RbSrFe3O6 (P21) was studied in r2SCAN+U, where its magnetic moment per atom equals 0.0 μB per atom.
Within DFT (r2SCAN), CsSiNH4F14 (P1) is found to have a calculated smallest direct gap of 4.92 eV.